{"formula": "amorphous In-Ga-Zn oxide (In:Ga:Zn = 5:1:3)", "case": "Zn atom (bonded to 6 O; to 5 O without the defect; 2.92 Å from the defect) at interstitial H (charge -1; as a hydroxyl; nearest metals Ga at 2.3 Å, Zn at 2.4 Å, In at 2.7 Å, Zn at 2.8 Å and In at 2.9 Å)", "xc": "DFT-r2SCAN", "remark": "such values missed their lab check; a learned potential made the glass; it may ionize in a larger cell; metals trap two of the electrons, and in HSE06 such forms are almost never as stable as charge +1; includes a lasting rearrangement of the glass", "quadrupole coupling C_Q of ⁶⁷Zn [MHz]": 15.5, "field-gradient asymmetry η": 0.89}
{"formula": "amorphous Ga-Zn oxide (Ga:Zn = 1:2)", "case": "Zn atom (bonded to 5 O; 3.12 Å from the defect) at interstitial H (charge -1; as a hydroxyl; nearest metals Zn at 2.4 Å, Zn at 2.4 Å, Ga at 2.5 Å, Zn at 2.9 Å and Zn at 3.1 Å)", "xc": "LAK on r²SCAN geometries", "remark": "such values missed their lab check; a learned potential made the glass; metals trap two of the electrons, and in HSE06 such forms are almost never as stable as charge +1; includes a lasting rearrangement of the glass", "quadrupole coupling C_Q of ⁶⁷Zn [MHz]": 15.9}
{"formula": "a-Ga-Zn-O (cation ratio Ga:Zn = 1:1)", "case": "Zn atom (bonded to 4 O; 3.11 Å from the defect) at an O vacancy (charge +2; the missing O was bonded to 2 Ga and 1 Zn; nearest metals Zn at 1.5 Å, Ga at 2.1 Å, Ga at 2.9 Å, Zn at 3.1 Å and Ga at 3.3 Å)", "xc": "DFT-r2SCAN", "remark": "such values missed their lab check; a learned potential made the glass; includes a lasting rearrangement of the glass", "quadrupole coupling C_Q of ⁶⁷Zn [MHz]": 18.8, "field-gradient asymmetry η": 0.02}
{"formula": "amorphous In-Zn oxide (In:Zn = 1:2)", "case": "Zn atom (bonded to 3 O and 1 H; to 4 O without the defect; 1.63 Å from the defect) at an O vacancy holding one H (charge -1; as H on metal; the missing O was bonded to 3 Zn; nearest metals Zn at 1.7 Å, Zn at 1.7 Å, Zn at 2.8 Å, Zn at 3.1 Å and In at 3.1 Å)", "xc": "DFT-r2SCAN", "remark": "such values missed their lab check; a learned potential made the glass; it may ionize in a larger cell; metals trap two of the electrons, and in HSE06 such forms are almost never as stable as charge +1; includes a lasting rearrangement of the glass", "quadrupole coupling C_Q of ⁶⁷Zn [MHz]": 9.5, "field-gradient asymmetry η": 0.18}
{"formula": "amorphous In-Ga-Zn oxide (In:Ga:Zn = 1:1:4)", "case": "Zn atom (neighbours O at 1.91, 2.04 and 2.16 Å; H at 1.65 Å; nearest metal Zn at 2.76 Å; 1.65 Å from the defect) at an O vacancy with one H 2.1 Å away (charge -1; as H on metal; the missing O was bonded to 1 Ga and 2 Zn; the metals nearest to the vacant site are Ga at 1.5 Å, Zn at 1.6 Å, Zn at 1.9 Å, Ga at 3.3 Å and Zn at 3.4 Å)", "xc": "DFT-r2SCAN", "remark": "such values missed their lab check; a learned potential made the glass; it may ionize in a larger cell; metals trap two of the electrons, and in HSE06 such forms are almost never as stable as charge +1", "quadrupole coupling C_Q of ⁶⁷Zn [MHz]": 29.0, "field-gradient asymmetry η": 0.31}
{"formula": "amorphous InGaZnO4 (cooled at 3 K/ps)", "case": "Zn atom (bonded to 4 O; 3.60 Å from the defect) at an O vacancy (charge +2; the missing O was bonded to 3 Ga; nearest metals Ga at 1.6 Å, Ga at 2.1 Å, Ga at 2.7 Å, Ga at 2.7 Å and In at 3.2 Å)", "xc": "HSE06 on r²SCAN geometries", "remark": "such values missed their lab check; a learned potential made the glass; includes a lasting rearrangement of the glass", "quadrupole coupling C_Q of ⁶⁷Zn [MHz]": -13.7}
{"formula": "a-InGaZnO (In:Ga:Zn = 1:3:6)", "case": "Zn atom (neighbours O at 1.91, 1.99, 2.00 and 2.07 Å; nearest metal Ga at 2.96 Å; 2.43 Å from the defect) at interstitial H (charge +1; as a hydroxyl; nearest metals Zn at 2.3 Å, Zn at 2.4 Å, Zn at 2.5 Å, Zn at 2.6 Å and In at 2.8 Å)", "xc": "LAK on r²SCAN geometries", "remark": "such values missed their lab check; a learned potential made the glass; includes a lasting rearrangement of the glass", "quadrupole coupling C_Q of ⁶⁷Zn [MHz]": 15.9, "field-gradient asymmetry η": 0.35}
{"formula": "a-InGaZnO (In:Ga:Zn = 2:1:3)", "case": "Zn atom (neighbours O at 1.90, 1.91, 2.04, 2.19 and 2.43 Å; nearest metal Zn at 2.58 Å; 2.49 Å from the defect) at interstitial H (charge +1; as a hydroxyl; nearest metals Zn at 2.4 Å, Zn at 2.5 Å, In at 2.5 Å, Ga at 2.7 Å and In at 2.7 Å)", "xc": "DFT-r2SCAN", "remark": "such values missed their lab check; a learned potential made the glass; includes a lasting rearrangement of the glass", "quadrupole coupling C_Q of ⁶⁷Zn [MHz]": 28.3, "field-gradient asymmetry η": 0.67}
{"formula": "amorphous In-Zn oxide (In:Zn = 1:1)", "case": "Zn atom (bonded to 4 O at 1.95 to 2.07 Å) (the higher in coupling of 2 such), defect-free, quenched sample 5", "xc": "DFT-r2SCAN", "remark": "such values missed their lab check; a learned potential made the glass", "quadrupole coupling C_Q of ⁶⁷Zn [MHz]": -16.1, "field-gradient asymmetry η": 0.29}
{"formula": "a-In-Zn-O (cation ratio In:Zn = 2:1)", "case": "Zn atom (bonded to 4 O; 3.92 Å from the defect) at an O vacancy (charge +2; the missing O was bonded to 4 In and 1 Zn; nearest metals In at 2.3 Å, In at 2.3 Å, Zn at 2.4 Å, In at 2.4 Å and In at 2.5 Å)", "xc": "LAK on r²SCAN geometries", "remark": "such values missed their lab check; a learned potential made the glass; the sign means little, as η is near 1", "quadrupole coupling C_Q of ⁶⁷Zn [MHz]": -18.8}
{"formula": "a-Ga-Zn-O (cation ratio Ga:Zn = 1:5)", "case": "Zn atom (with a share of the trapped electrons; neighbours O at 2.03, 2.04 and 2.13 Å; nearest metal Zn at 2.61 Å; 2.01 Å from the defect) at an O vacancy holding one H (charge -1; as H on metal; the missing O was bonded to 4 Zn; nearest metals Zn at 1.9 Å, Zn at 2.0 Å, Zn at 2.1 Å, Zn at 2.2 Å and Zn at 3.4 Å)", "xc": "LAK on r²SCAN geometries", "remark": "such values missed their lab check; a learned potential made the glass; it may ionize in a larger cell; metals trap two of the electrons, and in HSE06 such forms are almost never as stable as charge +1", "quadrupole coupling C_Q of ⁶⁷Zn [MHz]": 17.5, "field-gradient asymmetry η": 0.81}
{"formula": "a-InGaZnO (In:Ga:Zn = 5:1:6)", "case": "Zn atom (with a share of the trapped electrons; neighbours O at 1.93, 2.01 and 2.09 Å; nearest metal In at 2.62 Å; 4.12 Å from the defect) at interstitial H (charge -1; as a hydroxyl; nearest metals Ga at 2.4 Å, In at 2.5 Å, Ga at 2.5 Å, Zn at 2.6 Å and Zn at 2.6 Å)", "xc": "LAK on r²SCAN geometries", "remark": "such values missed their lab check; a learned potential made the glass; it may ionize in a larger cell; metals trap two of the electrons, and in HSE06 such forms are almost never as stable as charge +1; includes a lasting rearrangement of the glass; the sign means little, as η is near 1", "quadrupole coupling C_Q of ⁶⁷Zn [MHz]": -16.0, "field-gradient asymmetry η": 0.95}
{"formula": "amorphous In-Ga-Zn oxide (In:Ga:Zn = 3:1:2)", "case": "Zn atom (bonded to 5 O; to 6 O without the defect; 3.79 Å from the defect) at an O vacancy holding one H (charge -1; as H on metal; the missing O was bonded to 3 In; nearest metals In at 1.9 Å, In at 2.2 Å, In at 2.2 Å, Zn at 3.5 Å and Zn at 3.5 Å)", "xc": "LAK on r²SCAN geometries", "remark": "such values missed their lab check; a learned potential made the glass; it may ionize in a larger cell; metals trap two of the electrons, and in HSE06 such forms are almost never as stable as charge +1; includes a lasting rearrangement of the glass", "quadrupole coupling C_Q of ⁶⁷Zn [MHz]": 21.8}
{"formula": "a-In-Zn-O (cation ratio In:Zn = 1:3)", "case": "Zn atom (bonded to 4 O; 2.50 Å from the defect) at an O vacancy with one H 3.5 Å away (charge -1; as H on metal; the missing O was bonded to 1 In and 3 Zn; the metals nearest to the vacant site are Zn at 1.5 Å, Zn at 2.0 Å, Zn at 2.1 Å, In at 2.1 Å and In at 3.5 Å)", "xc": "LAK on r²SCAN geometries", "remark": "such values missed their lab check; a learned potential made the glass; it may ionize in a larger cell; metals trap two of the electrons, and in HSE06 such forms are almost never as stable as charge +1; the sign means little, as η is near 1", "quadrupole coupling C_Q of ⁶⁷Zn [MHz]": 20.2}
{"formula": "a-In-Zn-O (cation ratio In:Zn = 1:5)", "case": "Zn atom (bonded to 3 O and 1 H; to 4 O without the defect; 1.69 Å from the defect) at an O vacancy holding two H (charge 0; as two H on metals; the missing O was bonded to 4 Zn; nearest metals Zn at 1.7 Å, Zn at 2.0 Å, Zn at 2.1 Å, Zn at 2.6 Å and In at 3.1 Å)", "xc": "HSE06 on r²SCAN geometries", "remark": "such values missed their lab check; a learned potential made the glass; the sign means little, as η is near 1", "quadrupole coupling C_Q of ⁶⁷Zn [MHz]": 29.3}
{"formula": "a-InGaZnO (In:Ga:Zn = 1:3:2)", "case": "Zn atom (bonded to 4 O; 2.96 Å from the defect) at an O vacancy (charge 0; the missing O was bonded to 1 Ga and 3 Zn; nearest metals Zn at 1.2 Å, Ga at 1.4 Å, Zn at 3.0 Å, Zn at 3.2 Å and Ga at 3.2 Å)", "xc": "LAK on r²SCAN geometries", "remark": "such values missed their lab check; a learned potential made the glass; includes a lasting rearrangement of the glass", "quadrupole coupling C_Q of ⁶⁷Zn [MHz]": 38.4}
{"formula": "a-InGaZnO (In:Ga:Zn = 1:1:2)", "case": "Zn atom (bonded to 4 O at 1.93 to 2.04 Å), non-defective cell, melt-quench realization 7", "xc": "DFT-r2SCAN", "remark": "such values missed their lab check; a learned potential made the glass", "quadrupole coupling C_Q of ⁶⁷Zn [MHz]": -9.7, "field-gradient asymmetry η": 0.86}
{"formula": "a-Ga-Zn-O (cation ratio Ga:Zn = 5:1)", "case": "Zn atom (neighbours O at 1.98, 2.02, 2.16 and 2.18 Å; H at 1.68 Å; nearest metal Ga at 2.75 Å; 1.68 Å from the defect) at interstitial H (charge -1; as H on metal; nearest metals Zn at 1.7 Å, Ga at 1.7 Å, Zn at 2.8 Å, Ga at 3.1 Å and Ga at 3.1 Å)", "xc": "DFT-r2SCAN", "remark": "such values missed their lab check; a learned potential made the glass; usually not the lowest form at this charge", "quadrupole coupling C_Q of ⁶⁷Zn [MHz]": 20.1, "field-gradient asymmetry η": 0.32}
{"formula": "a-Ga-Zn-O (cation ratio Ga:Zn = 2:1)", "case": "Zn atom (with a share of the trapped electrons; neighbours O at 1.93, 1.97 and 2.16 Å; nearest metal Ga at 2.37 Å; 4.59 Å from the defect) at an O vacancy holding one H (charge -1; as H on metal; the missing O was bonded to 2 Ga and 1 Zn; nearest metals Zn at 1.8 Å, Ga at 1.8 Å, Ga at 2.4 Å, Ga at 3.0 Å and Ga at 3.2 Å)", "xc": "HSE06 on r²SCAN geometries", "remark": "such values missed their lab check; a learned potential made the glass; it may ionize in a larger cell; metals trap two of the electrons", "quadrupole coupling C_Q of ⁶⁷Zn [MHz]": 14.2, "field-gradient asymmetry η": 0.69}
{"formula": "amorphous In-Ga-Zn oxide (In:Ga:Zn = 2:1:2)", "case": "Zn atom (bonded to 4 O; 3.62 Å from the defect) at two interstitial H from a split H2 (charge 0; as one H on metal and a hydroxyl; the metals nearest to either H are Zn at 1.6 Å, In at 2.7 Å, In at 2.8 Å, Zn at 2.8 Å and In at 3.1 Å)", "xc": "LAK on r²SCAN geometries", "remark": "such values missed their lab check; a learned potential made the glass", "quadrupole coupling C_Q of ⁶⁷Zn [MHz]": -20.3}
{"formula": "a-InGaZnO (In:Ga:Zn = 2:3:1)", "case": "Zn atom (bonded to 4 O; 2.49 Å from the defect) at an O vacancy holding one H (charge -1; as H on metal; the missing O was bonded to 1 In, 2 Ga and 1 Zn; nearest metals Ga at 1.6 Å, Ga at 1.8 Å, Zn at 2.5 Å, In at 2.8 Å and Ga at 3.3 Å)", "xc": "DFT-r2SCAN", "remark": "such values missed their lab check; a learned potential made the glass; metals trap two of the electrons, and in HSE06 such forms are almost never as stable as charge +1", "quadrupole coupling C_Q of ⁶⁷Zn [MHz]": 37.1, "field-gradient asymmetry η": 0.17}
{"formula": "amorphous In-Ga-Zn oxide (In:Ga:Zn = 3:2:1)", "case": "Zn atom (bonded to 4 O; 4.00 Å from the defect) at an O vacancy holding one H (charge +1; as H on metal; the missing O was bonded to 2 In, 1 Ga and 1 Zn; nearest metals Ga at 1.8 Å, Zn at 2.1 Å, In at 2.2 Å, In at 2.5 Å and In at 3.4 Å)", "xc": "HSE06 on r²SCAN geometries", "remark": "such values missed their lab check; a learned potential made the glass", "quadrupole coupling C_Q of ⁶⁷Zn [MHz]": 22.1}